Calculated properties

With DFT (r2SCAN), we obtain for manganese molybdenum oxide (Mn3MoO6) in R-3, no. 148 (remark: doubtful: the gap is so narrow that the bands may be inverted) a hole effective mass (harmonic mean over directions) of 1.488 mₑ.
Calculations on potassium lanthanum rhenium nitride (K2LaReN4) in I-4, no. 82 with DFT (r2SCAN) yield a hole effective mass (harmonic mean over directions) of 2.474 mₑ.
Calculations on C18H10Cl2Sb2 in P2_1/c, no. 14 with DFT (LDA) (remark: doubtful) yield a hole effective mass (harmonic mean over directions) of 2.545 mₑ.
Calculations on InS in P63/mmc (at 4 GPa) with GLLB-SC yield a hole effective mass (harmonic mean over directions) of 0.340 mₑ.